Computed values

Task: estimate the HSE06+D3(BJ)//r2SCAN+rVV10 result for a single In adatom on bare monoclinic ZrO2(-111) (remark: the same calculation in r2SCAN+rVV10 missed its lab check on metal adatoms).
Answer: ΔE_ads from the free atom (negative = exothermic) -1.489 eV